DFT results

Within r²SCAN, La3ZrZn4 (P4/mmm) is found to have an electrons per atom (filled shells, Zn 3d) of 9.9 and a band centre from the Fermi level (filled shells, Zn 3d) of -7.24 eV.